Calculated properties

an O vacancy in amorphous In-Zn oxide (In:Zn = 1:3) (153-atom sample no. 7, Fermi level at the conduction band minimum, against ½O2) was studied in DFT-r2SCAN (remark: a learned potential made the glass; not checked against measurements), where its site-minimum formation energy, charge +2 equals 0.98 eV.

Within DFT-r2SCAN, an O–H defect pair (O$_{N}$–H$_{i}$) in orthorhombic Si$_2$N$_2$O [#36] (charge 0, C1 symmetry, atom: the defect's H, with 1 Si as neighbours) is found to have a single-atom spring constant k$_{max}$ along the stiffest direction with all other atoms clamped of 20.1 eV/Å², a self-force constant along the middle principal axis with the rest of the lattice frozen of 4.04 eV/Å², an on-site IFC (softest axis, other atoms fixed) of 2.46 eV/Å² and a harmonic ZPE(H) − ZPE(D) of 75 meV.

the cleavage of the Ge–O bond by HCl in water for the GeF$_3$-OGe(OH)$_3$ cluster model of GeO$_2$ (3 additional explicit water molecules, 1 M preassociated etchant, associative pathway) was studied in ωB97M-V/SMD//B3LYP-D4 (remark: this method missed its lab check; no saddle was found, so a constrained structure stands in for it), where its ΔG of TS1 for Ge-O bond formation at 25 °C with respect to the separate reactants equals 13.8 kJ mol⁻¹.

Within DFT-PBEsol, an adsorbed Ag monomer on TiN(111) precovered with one monolayer of F in the positions of the next N atoms (adsorption only, no surface reaction) (remark: the same calculation in r2SCAN+rVV10 missed its lab check; an idealized termination) is found to have an adsorption energy relative to the isolated gas-phase atom (positive = exothermic) of 0.04 eV.

Within DFT-r2SCAN, Hf on In's site next to a vacancy of In in bixbyite In2O3 [Ia-3] (charge -2, on the In site with 6 O at 2.18 Å and the In site with 6 O at 2.13 to 2.23 Å) (remark: such values missed their lab check) is found to have an initial-state ΔBE(O 1s) vs. defect-free crystal (single atom at r = 3.2 Å from defect center) of -0.63 eV, an initial-state ΔBE(O 1s) vs. defect-free crystal (single atom at r = 3.7 Å from defect center) of -0.53 eV and a ΔE$_B$(O 1s) relative to the perfect crystal (initial state, mean of 2 atoms 3.9 Å from the defect centre) of -1.60 eV.

incoming H atom adsorbed on Ir(111) with 23.6 B per nm² already on the surface (periodic surface cell of 1.61 square nanometres) was studied in rev-vdW-DF2 (remark: the search may have missed a lower arrangement of the layer), where its net adsorbate charge (Bader partitioning of the electron density) equals -0.64 e, its change in surface work function after adsorption equals -0.12 eV and its highest adsorbate normal-mode frequency (harmonic approximation) equals 1842 cm-1.

A surface O atom (bonded to 2 Hf, and to Mo of the adsorbate; 1.7 Å below the adsorbate-free surface's top heavy atom) beside intact adsorbed MoOCl4 on amorphous HfO$_2$ with a surface OH density of 6.7 nm⁻² (0.84 nm⁻² coverage) was studied in HSE06 ΔSCF on r2SCAN+rVV10 geometries (remark: its lab check passed, but had no case like this; one small patch, and a learned potential made the glass; at best metastable, as a reacted form is lower; a bond of the surface opens), where its E$_B$(O 1s) (adsorbate-free surface E$_{vac}$ = 0, calibrated to one experimental line) equals 535.79 eV and its O 1s CLS relative to the substrate component equals 1.44 eV.

Within DFT (LDA), a 4-layer stack of H-MoTe2 in AbA BcB CaC BcB stacking (site order: bottom to top, uppercase = anion) (remark: not checked against measurements) is found to have a Δz between the facing atomic planes of layers 1 and 2 (bottom layer = 1) of 3.332 Å, a Δz between the facing atomic planes of layers 2 and 3 (bottom layer = 1) of 3.340 Å and a Δz between the facing atomic planes of layers 3 and 4 (bottom layer = 1) of 3.332 Å.

Within harmonic transition-state theory on optB88-vdW//rev-vdW-DF2, SiCl$_3$OCH$_3$(a) → SiCl$_2$OCH$_3$(a) + Cl(a) on the Si-terminated (10-12) face of NbSi$_2$ (remark: the same calculation in rev-vdW-DF2 missed its lab check on barriers; DFT didn't follow the whole path) is found to have a log10 k$_{fwd}$ (s⁻¹) at 200 °C of 5.7, a log10 k$_{fwd}$ (s⁻¹) at 300 °C of 6.6, a log10 k$_{fwd}$ (s⁻¹) at 400 °C of 7.3, a log10 of the reverse rate coefficient in s⁻¹ per surface site at 300 °C, for unit coverages of the reacting species of -4.0 and a log10 of the reactive sticking coefficient at 300 °C of -5.2.

rutile TiO$_2$ with 2 Ti replaced by Dy and 1 oxygen vacancy in a supercell of 8 formula units (lowest-energy configuration found, relaxed at zero stress, space group Imm2, ideal rutile axes a ≤ b, single domain, clamped, 0 K) was studied in DFT (LDA) (remark: the same calculation in r2SCAN+rVV10 missed its lab check; undoped rutile TiO2 comes out much too soft), where its smallest principal value of the zero-frequency dielectric tensor equals 14.1, its intermediate principal static relative permittivity equals 40.5 and its max. principal static k-value equals 46.0.

The reaction Al* + F* + HCOOH(g) → Al(HCOO)* + HF(g) at a top Al atom (originally bonded to 2 O and 2 F) on amorphous Al$_2$O$_3$ with 7.2×10¹⁴ F atoms/cm² (in-plane supercell area: 1.11 nm2) was studied in r2SCAN+rVV10 (remark: not checked against measurements; one patch of a glass that a learned potential made; the surface is metastable, as it has a lower form), where its reaction energy of the ligand's uptake equals -0.26 eV.

Within r2SCAN with HSE06 band edges, a C atom occupying a Sn lattice site (C$_{Sn}$) in cassiterite (SnO$_2$) (remark: the host's gap may be too narrow; the carriers probably lie mostly on the host's atoms) is found to have a (1+/0) CTL above the VBM of 1.30 eV and a (1+/0) CTL below the CBM of 1.55 eV.

Within unimolecular rate theory on PBE0-D3(BJ), gaseous IrH(PF3)4 (10 Pa mixed with 100 Pa of N$_2$) (remark: the same calculation in ωB97M-V missed its lab check on main-group rates) is found to have a common logarithm of the upper bound to the total one-step unimolecular thermal decomposition rate in s⁻¹ at 100 °C of -4.4, a common logarithm of the upper bound to the total one-step unimolecular thermal decomposition rate in s⁻¹ at 200 °C of 0.9, a common logarithm of the upper bound to the total one-step unimolecular thermal decomposition rate in s⁻¹ at 300 °C of 4.3, a common logarithm of the upper bound to the total one-step unimolecular thermal decomposition rate in s⁻¹ at 400 °C of 6.2 and a temperature giving an upper bound of 0.01 s⁻¹ on the total first-order rate constant for one-step unimolecular decomposition of 140 °C.

An O atom (bonded to 3 Ga; 3.00 Å from the defect) at interstitial H (charge +1; as a hydroxyl; nearest metals Ga at 2.3 Å, Ga at 2.3 Å, Ga at 2.5 Å, Ga at 2.9 Å and In at 3.2 Å) in amorphous In-Ga oxide (In:Ga = 1:1) was studied in DFT-r2SCAN (remark: such values missed their lab check; a learned potential made the glass), where its electric quadrupole coupling constant C_Q of the O-17 nucleus equals 5.06 MHz and its asymmetry parameter η of the electric field gradient tensor equals 0.24.

An O atom (in Cl2MoO2; bonded to Mo) of reacted MoO2Cl2 (turned into Cl3MoO2 (with Cl from the slab, on Si)) on Si(100)-(2×1), with one Cl on each dimer atom (coverage 0.85 per nm²) was studied in r2SCAN ΔSCF on r2SCAN+rVV10 geometries (remark: not checked against measurements; other products may be lower; less sure, as electrons probably drifted into a level that the hole pulls down), where its ΔE$_B$(O 1s) relative to Mo-bonded O in MoO$_2$Cl$_2$ gas equals -1.62 eV and its final-state contribution to the O 1s core-level shift relative to O bonded to Mo in gas-phase MoO$_2$Cl$_2$ equals -2.46 eV.

An O atom (bonded to 1 Ga and 2 Zn; 2.92 Å from the defect) at interstitial H (charge -1; as a hydroxyl; nearest metals Zn at 2.4 Å, Ga at 2.6 Å, Ga at 2.7 Å, Zn at 3.0 Å and Ga at 3.0 Å) in amorphous In-Ga-Zn oxide (In:Ga:Zn = 1:1:2) was studied in HSE06 on r2SCAN geometries (remark: such values missed their lab check; a learned potential made the glass; metals trap two of the electrons, and in HSE06 such forms are almost never as stable as charge +1; the sign means little, as η is near 1), where its electric quadrupole coupling constant C_Q of the O-17 nucleus equals 4.77 MHz.

Within r2SCAN+rVV10, the reaction [O]* + MoCl5 → Cl* + [O]MoCl4* at a full inhibitor layer of CF3COOH (bound by CF3COOH → C2OF3* + O* + ½ H2; 3.4 per nm²) on clean (110) facet of W (1.48 nm² periodic slab model) (remark: not checked against measurements; other bonds change too) is found to have an E(adsorbed products) − E(separated reactants) of -2.18 eV and a net reaction energy with reactants and products at infinite separation of -0.06 eV.

the aqueous cleavage of the Si-N bond of Si(NHSiH3)2(OH)-NHSiH3 (a cluster model of silicon nitride) by HF with acetic acid (3 further explicit waters, etchant at 1 mol/L, its parts already together, an alternative to the lowest path found, associative path) was studied in ωB97M-V/C-PCM//B3LYP-D4 (remark: this method missed its lab check; ωB97M-V's Si-N barriers are far below those from measured etch rates), where its effective activation Gibbs energy at 25 °C (maximum rise above the lowest preceding minimum, reactants included) equals 44.8 kJ mol⁻¹.

[Zr(C$_3$H$_3$O$_4$)(OH)(H$_2$O)$_5$]²⁺ in aqueous solution (dodecahedral, singlet, ligand bound by 2 carboxyl O, protonated at carboxyl O; ligand, in any protonation state: malonate) was studied in B3LYP-D4/C-PCM with no outer waters, where its maximum harmonic frequency ω$_{max}$ equals 3819 cm-1.

Within HSE06 on r2SCAN geometries, an O atom (bonded to 4 In at 2.14 to 2.22 Å) in low-density amorphous structure of InGaZnO$_4$ at 5.24 grams per cubic centimetre (defect-free, melt-quenched sample 6) (remark: such values missed their lab check; a learned potential made the glass; the sign means little, as η is near 1) is found to have an electric quadrupole coupling constant C_Q of the O-17 nucleus of 1.97 MHz.

the transition state of the gas-phase ligand exchange Mo(CH2CHCH2)Cp(CO)2 + AlCl3 → MoCpCl(CO)2 + Al(CH2CHCH2)Cl2 (reaction step 1 of 2 on the singlet potential energy surface) was studied in ωB97X-D3(BJ), where its Mo-C internuclear distance for the bond broken in going from reactants to products equals 2.21 Å, its molybdenum-carbon bond order from Mayer analysis for the bond that the reaction breaks equals 1.49, its Al-Cl internuclear distance for the bond broken in going from reactants to products equals 2.18 Å, its aluminum-chlorine bond order from Mayer analysis for the bond that the reaction breaks equals 0.86, its separation of the molybdenum and chlorine atoms between which the reaction forms a bond equals 3.22 Å and its MBO of the Mo–Cl bond that forms in the reaction equals 0.23.

SiH3F adsorbed on Si-terminated C49-TiSi2(021) (axes a < c < b) was studied in optB88-vdW//rev-vdW-DF2 (remark: the same calculation in rev-vdW-DF2 missed its lab check), where its adsorption energy E$_{ads}$ (negative = bound) equals -0.36 eV and its formation energy relative to HF(g), SiH$_4$(g) and H$_2$(g) equals -1.52 eV.

W at an Ti site in a-TiN (sample mean, one value per site) was studied in DFT-r2SCAN (remark: not checked against measurements; a learned potential made the glass; the electronic state varies in some hops; sites were chosen for an easy hop of the host's atom), where its barrier to jump into a neighbouring Ti vacancy equals 2.03 eV and its difference in vacancy-mediated diffusion activation energy from Ti self-diffusion, taken as barrier difference less vacancy binding energy equals 0.54 eV.

Within DFT-r2SCAN, an O atom (bonded to 3 Ga; 3.81 Å from the defect) at interstitial H (charge -1; as a hydroxyl; nearest metals Ga at 2.4 Å, Ga at 2.4 Å, Ga at 2.5 Å, Ga at 2.8 Å and Ga at 3.2 Å) in Ga$_2$O$_3$ with an amorphous structure (remark: such values missed their lab check; a learned potential made the glass; metals trap two of the electrons, and in HSE06 such forms are almost never as stable as charge +1; includes a lasting rearrangement of the glass) is found to have an electric quadrupole coupling constant C_Q of the O-17 nucleus of 5.94 MHz and an asymmetry parameter η of the electric field gradient tensor of 0.52.

Within ωB97M-V//ωB97X-D3(BJ), gaseous AlMeI2 (name: diiodo(methyl)aluminium) (remark: not checked against measurements) is found to have an adiabatic electron affinity (AEA) of 1.12 eV and a VDE (anion) of 2.08 eV.

the reaction Ta(NH)F3* → TaF3* + NH* on N-terminated ε-TaN(10-11) was studied in optB88-vdW//rev-vdW-DF2 (remark: the same calculation in rev-vdW-DF2 missed its lab check; the saddle has no imaginary mode on a rigid slab), where its intrinsic activation energy of the surface step, from the adsorbed reactant equals 0.69 eV.

the gas-phase dissociative ionization e⁻ + GaH(OMe)2 → GaH(OMe) + OCH3⁺ (rearranged) + 2 e⁻ was studied in CCSD(T)//ωB97X-D3(BJ) (remark: not checked against measurements), where its thermodynamic threshold (T = 0 K) equals 11.15 eV.

Within B3LYP-D4/C-PCM, the sixth intermediate in the aqueous cleavage of the Si-N bond of Si(NH2)2F-NHSiH3 (a cluster model of silicon nitride) by acid hydrolysis with H3O⁺ (6 further explicit waters, etchant at 1 mol/L, associative path; at this point: adduct) is found to have a Si–N distance to the leaving group of 1.966 Å.

H interstitial in 2:2:1 (In:Ga:Zn) amorphous In-Ga-Zn oxide (H in a hydroxyl, charge state q = +1, hydroxyl O attached to Ga at 1.91 Å and to Zn at 2.08 Å, next O 2.05 Å from this H) was studied in DFT-r2SCAN (remark: a learned potential made the glass; this method's wavenumbers just missed their lab check), where its harmonic O-H stretching frequency equals 3598 cm-1, its d_O-H equals 0.971 Å and its net atomic charge of H from Bader analysis equals 0.59 e.

Within a collision-limit estimate on r2SCAN-D4//PBE0-D3(BJ), the gas-phase reaction BFCl2 → BFCl + Cl (remark: not checked against measurements) is found to have a log10 of an upper bound on the high-pressure rate constant in s⁻¹ at 200 °C of -36.9, a log10 of an upper bound on the high-pressure rate constant in s⁻¹ at 300 °C of -27.5 and a log10 of an upper bound on the high-pressure rate constant in s⁻¹ at 400 °C of -20.9.

a ferromagnetic Ni(111) slab with one C-for-Ni substitution 2.0 Å below the surface (C shifts off the site during geometry optimization) was studied in r2SCAN+rVV10 on rescaled rev-vdW-DF2 geometries (remark: the same calculation in rev-vdW-DF2 missed its lab check on pure metals), where its substitutional incorporation energy of C from CH$_4$ gas, with 2 H$_2$ released and the displaced Ni placed in ferromagnetic solid Ni equals 3.21 eV and its seg. energy (ref. like site at depth 4.0 Å, negative favors this site) equals -0.42 eV.

The reaction Si-O + HF → Si-F + H-O of one molecule with one Si-O bond in amorphous-phase Si$_4$O$_5$N$_2$ (for one representative 1.62 Å Si–O bond, attacked Si coordinated by 4 O, leaving O by 2 Si, Si–O–Si angle 131°) was studied in transition-state theory on r2SCAN+rVV10 (remark: not checked against measurements; a learned potential made the glass; no tunnelling or back reaction), where its log10 of the pre-exponential factor in s⁻¹ at 25 °C, including the zero-point contribution equals 12.1, its log10(k/s⁻¹) at 400 °C, with the molecule already next to the bond equals 0.6, its log10 of the reaction rate per bond in s⁻¹ at 400 °C, in equilibrium with the gas at 1 bar equals -2.2, its log10 of the pre-exponential factor in s⁻¹ at 400 °C, including the zero-point contribution equals 11.6, its log10(k/s⁻¹) at 900 °C, with the molecule already next to the bond equals 5.1 and its log10 of the reaction rate per bond in s⁻¹ at 900 °C, in equilibrium with the gas at 1 bar equals 1.1.